bare Mo(110), reaction CF3C2H4SH → C3H4F3S* + H* (by S-H scission), 1.12 nm² cell | r²SCAN+rVV10 | Bader charge of the reacting S atom at the transition state -0.36 e | Bader charge of the reacting H atom at the transition state -0.05 e
clean TiN(100) surface, reaction [C6H13S]* + Ru(tmm)(CO)3 → [C6H13S]Ru(tmm)(CO)2* + CO (Ru(tmm)(CO)3 = tricarbonyl(trimethylenemethane)ruthenium) at a full inhibitor layer of hexanethiol (bound by HexSH → C6H13S* + ½ H2; 5.6 per nm²), less one molecule per cell,, 1.78 nm² cell | r²SCAN+rVV10 (remark: an unconfirmed saddle; other bonds change too) | Bader charge of the reacting S atom at the transition state -0.52 e | Bader charge of the reacting Ru atom at the transition state 0.86 e | Bader charge of the reacting C atom at the transition state 1.05 e
clean (0001) surface of ruthenium, reaction C4H9S* + NH3 → BuSH + NH2* at a full inhibitor layer of butanethiol (bound by BuSH → C4H9S* + ½ H2; 5.7 per nm²), 1.57 nm² cell | r²SCAN+rVV10 | Bader charge of the reacting S atom at the transition state -0.32 e | Bader charge of the reacting N atom at the transition state -1.15 e | Bader charge of the reacting H atom at the transition state 0.30 e
bare Cu(111), reaction CH3S* + H2 → MeSH + H* at a full inhibitor layer of methanethiol (bound by MeSH → CH3S* + ½ H2; 6.1 per nm²), 1.48 nm² cell | r²SCAN+rVV10 | Bader charge of the reacting S atom at the transition state -0.32 e
amorphous MoO3 with 4.1 OH per nm² (a model of molybdenum's native oxide), reaction C4H9S* → C4H8 + SH* at a full inhibitor layer of butanethiol (bound by BuSH + OH* → C4H9S* + H2O; 4.1 per nm²), 1.46 nm² cell | r²SCAN+rVV10 (remark: its electronic state is in doubt; may be too low, as electrons probably enter the slab's coarsely sampled conduction band; one patch of a glass that a learned potential made) | Bader charge of the reacting S atom at the transition state -0.08 e | Bader charge of the reacting H atom at the transition state 0.09 e
amorphous Si3N4 with surface densities of 4.3 NH2 and 4.3 NH per nm², reaction [C2H4S2]H* + HfCl4 → [C2H4S2]HfCl3* + HCl at a full inhibitor layer of 1,2-ethanedithiol (bound by ethanedithiol + NH2* → C2H5S2* + NH3; 3.4 per nm²), 1.16 nm² cell | r²SCAN+rVV10 (remark: one patch of a glass that a learned potential made; the reference layer relaxed to a lower form; the slab has a lower form) | Bader charge of the reacting S atom at the transition state -0.60 e | Bader charge of the reacting H atom at the transition state 0.34 e | Bader charge of the reacting Hf atom at the transition state 2.35 e | Bader charge of the reacting Cl atom at the transition state -0.42 e